With DFT-r2SCAN, we obtain for Ru3Al2B2 [Cmmm] a mean phonon frequency (Ru) of 178 cm-1, a mean phonon frequency (Al) of 318 cm-1 and a mean phonon frequency (B) of 514 cm-1.

Calculations on chalcopyrite copper aluminum disulfide with DFT-r2SCAN yield a strongest Raman line of 319 cm-1, a strongest Raman line percent of area of 48, a strongest Raman line efficiency of 820 ×10⁻⁹ per cm per sr, a total Raman efficiency of 1700 ×10⁻⁹ per cm per sr and a mean electronic permittivity of 6.00.